Mn₂FePtNi₄ (space group Pmm2, #25) | MACE-MPA-0 (machine-learned potential) | energy of formation: -0.15 eV/atom
SbAlPAs (space group Pmn2₁, #31) | optB88-vdW (remark: doubtful: it includes the strain energy of another functional's geometry) | energy of formation: -0.12 eV/atom
ordered In₀.₂₅Ga₀.₂₅Al₀.₅N (space group P3m1, #156) | DFT-PBE | energy of formation: -0.68 eV/atom
ordered SnZr₀.₅Ti₀.₅O₃ (space group P4mm, #99) | revTPSS (remark: doubtful: it includes the strain energy of another functional's geometry) | energy of formation: -2.37 eV/atom
Lu₂Sc₃N₅ (space group Immm, #71) | DFT-PBEsol | energy of formation: -2.07 eV/atom
RbSrLaWO6 (space group F-43m) | DFT-PBE | energy of formation: -2.62 eV/atom
LuVO₄ (space group P2₁, #4) | DFT-PBE | energy of formation: -2.76 eV/atom
SnSiC2 (space group P3m1) | PET-OMat-S (machine-learned potential) | energy of formation: 0.41 eV/atom
MgZn₂S₃ (space group P3m1, #156) | DFT-PBEsol (remark: doubtful: it includes the strain energy of another functional's geometry) | energy of formation: -0.99 eV/atom
SnVS₄ (space group P6̄m2, #187) | PBE+D3(BJ) | energy of formation: -0.52 eV/atom
ordered SnSi₁.₅Ge₀.₅C₂ (space group R3m, #160) | MACE-MPA-0 (machine-learned potential) | energy of formation: 0.37 eV/atom
V₆GaAl₅ (space group C2/m, #12) | PET-OMAD-S (machine-learned potential) (remark: doubtful: it relaxed to a cell whose proportions differ from the given one's by over 8%) | energy of formation: -0.21 eV/atom